DFT results

When AuFe (P4/mmm) is calculated with PBEsol, the SCF anisotropy field μ₀H_a at the PBEsol level is 1.30 T, the magnetic hardness parameter κ (self-consistent PBEsol) is 0.77, the upper bound on the maximum energy product (self-consistent PBEsol) is 263 kJ/m³ and the PBEsol saturation magnetization μ_0M_s is 1.15 T. When Ba2Ga3H3Pb (P3m1) is calculated with r2SCAN, the E_form is -0.6 eV/atom. When Mn2NiPd (P4/mmm) is calculated with PBE, the volume per atom is 13 Å³/atom. When Fr4Po2SeSn (Cmc21) is calculated with r2SCAN+rVV10, the theoretical Eg is 1.9 eV. When CaEr2O4 (Pnma) is calculated with r2SCAN, the volume per atom is 13 Å³/atom. We ran PBE on C5N10Sc2Zn2 (C2/m) and found that its E_form is -0.4 eV/atom. When Cr4CoGaSi2 (I4/mcm) is calculated with r2SCAN, the volume per atom is 13 Å³/atom. When MnSiTh (Pnma) is calculated with PBEsol, the PBEsol saturation magnetization μ_0M_s is 0.00 T. We ran r2SCAN on ScCrB4 (Pbam) and found that its highest magnetic moment on any atom is 1.43 μB, its spontaneous magnetization is 0.00 T, its absolute spin polarisation at the Fermi level is 0.0 % and its energy change from FM to the most stable non-FM ordering is -167 meV per magnetic atom. When AsInIr4Sc (P4/mmm) is calculated with r2SCAN, the E_form is -0.3 eV/atom. When BeCoFeV (P42/mmc) is calculated with r2SCAN (remark: the magnetic order is undecided), the magnetization M is 0.0 μ_B/atom. We ran r2SCAN+rVV10 on BiBr6Cs2K (P-3m1) and found that its volume per atom is 41 Å³/atom.